Simulation summary

## Cd4ZnS4Se (R3m)
HSE06 results
formation energy: -0.80 eV/atom